Simulation summary

formula, space group, case, theory, remark, result
Ga2NiRh3, P2/m, lattice fixed to that of Rh3PtGa2, DFT-HSE06, -, magnetization M 0.3 μB per atom
Sr2BaO3, Immm, -, HLE17, -, electron effective mass m* 0.59 m_e
Ta2NbWC3, R3m, -, DFT-HSE06, -, calculated bandgap 0.0 eV
Ba3BrCl5, Amm2, -, optB88-vdW, -, atomic volume 31 Å^3/atom
Ag2ZnSiTe4, I-42m, -, EV93, -, calculated minimum direct energy gap 0.512 eV
Ca5Sr3N4Se, Cm, -, DFT-r2SCAN, -, harmonic average of the effective mass of holes over crystal directions 0.667 m_e
BiAuSr2O6, C2/m, "(010)-plane biaxial strain: +1.6%, cell clamped out of plane", DFT-r2SCAN, without LO-TO splitting, highest Γ-point phonon frequency 652 cm^-1
Hf4AuGeC2, P-6m2, -, PET-OMAD-S (machine-learned potential), -, bulk elastic modulus 155 GPa
MoTaNb2, Pmmm, lattice fixed to that of Nb2WMo, vdW-DF2, -, density of states N(E) averaged over approximately E_F ± 0.2 eV 1.259 states/eV per atom; Fermi-surface average of v_F 4.967 10⁵ m/s
ZrCrAs2, P-3m1, -, SevenNet-0 (machine-learned potential), -, atomic volume 19 Å^3/atom
Sn2Pt2La, I4/mmm, -, DFT-PBEsol, -, density of states N(E) averaged over approximately E_F ± 0.2 eV 0.426 states/eV per atom; direction-averaged Drude plasma frequency 5.308 eV; ω_p (basal plane) 6.002 eV; ρ × λ (directional average) 13.56 10⁻¹⁶ Ω m²; ρλ figure of merit for basal-plane transport 10.64 10⁻¹⁶ Ω m²; c-axis resistivity scaling figure of merit (ρ_0λ) 30.07 10⁻¹⁶ Ω m²
AuNa4Br2Cl, P2/m, -, PET-OMAD-S (machine-learned potential), -, lowest zone-center optical phonon frequency (negative if imaginary) 40.69 cm^-1